Computed values

[DFT-r2SCAN] Ba₄Sn (space group I4/m): bulk modulus K = 11 GPa
[MACE-MPA-0 (machine-learned potential)] Ta₄Co₃ (space group P6/mmm): isotropic shear modulus μ (Hill approximation) = 82.89 GPa, VRH-averaged elastic modulus E = 220.6 GPa, C11 = 351.0 GPa, C12 = 170.7 GPa, C13 = 132.3 GPa, C33 = 383.2 GPa